Simulation summary

alpha-quartz silica [P3$_2$21], Ag substitutional on Si (Ag$_{Si}$), net spin 1 μB at charge 0 and 0 μB at charge -1 | HISS (remark: a lower electronic state was found; one vibration describes it poorly; such values missed their lab check) | Huang–Rhys S of the final charge state 0 after a vertical transition at the geometry of charge state -1 65 | effective phonon energy ħΩ in charge state 0, along the 0/-1 configuration coordinate 17 meV | Huang–Rhys S of the final charge state -1 after a vertical transition at the geometry of charge state 0 85 | effective phonon energy ħΩ in charge state -1, along the 0/-1 configuration coordinate 21 meV | emission linewidth at 0 K for electron capture by the 0 charge state 0.51 eV | emission FWHM at 0 K for hole capture in charge state -1 0.50 eV
α-Al2O3 [R-3c], Mg on Al's site next to interstitial H, net spin 0 μB at charge 0 and 1 μB at charge -1, in a metastable form at charge 0 | r2SCAN (remark: one charge is never the lowest (negative U); one vibration describes it poorly; from an extrapolated curve; such values missed their lab check) | Huang–Rhys S of the final charge state -1 after a vertical transition at the geometry of charge state 0 59
beta-gallium oxide, C–vacancy defect pair (C$_{O}$–V$_{O}$), on the O site with 4 Ga neighbours at a mean 2.01 Å and the O site with 3 Ga neighbours at a mean 1.87 Å, net spin 0 μB at charge +2 and 1 μB at charge +1, in a metastable form at charge +1 | HSE06 (remark: one charge is never the lowest (negative U); one vibration describes it poorly; such values missed their lab check) | Huang–Rhys S of the final charge state +2 after a vertical transition at the geometry of charge state +1 61 | effective phonon energy ħΩ in charge state +2, along the +2/+1 configuration coordinate 34 meV | effective phonon energy ħΩ in charge state +1, along the +2/+1 configuration coordinate 22 meV
4H-silicon carbide, B–H defect pair (B$_{C}$–H$_{i}$), on the quasi-cubic site of C, net spin 1 μB at charge -1 and 0 μB at charge -2 | r2SCAN (remark: one charge is never the lowest (negative U); the pair isn't bound at some charges; one vibration describes it poorly; from an extrapolated curve; such values missed their lab check) | Huang–Rhys S of the final charge state -2 after a vertical transition at the geometry of charge state -1 17
HfZrO4 [Pc], W on Hf's site next to interstitial H, net spin 2 μB at charge +1 and 1 μB at charge 0, in a metastable form at charge +1 | HSE06 (remark: a lower electronic state was found; one vibration describes it poorly; from an extrapolated curve; such values missed their lab check) | Huang–Rhys S of the final charge state 0 after a vertical transition at the geometry of charge state +1 25
A-lanthanum oxide, native O interstitial (O$_{i}$), net spin 0 μB at charge 0 and 1 μB at charge -1, in a metastable form at charge 0 | HISS (remark: a lower electronic state was found; one charge is never the lowest (negative U); one vibration describes it poorly; from an extrapolated curve; such values missed their lab check) | Huang–Rhys S of the final charge state -1 after a vertical transition at the geometry of charge state 0 220
BN [F-43m], interstitial B, net spin 1 μB at charge +2 and 0 μB at charge +1 | DD-r2SCAN (remark: one charge is never the lowest (negative U); one vibration describes it poorly; such values missed their lab check) | Huang–Rhys S of the final charge state +2 after a vertical transition at the geometry of charge state +1 13 | effective phonon energy ħΩ in charge state +2, along the +2/+1 configuration coordinate 90 meV | Huang–Rhys S of the final charge state +1 after a vertical transition at the geometry of charge state +2 30 | effective phonon energy ħΩ in charge state +1, along the +2/+1 configuration coordinate 93 meV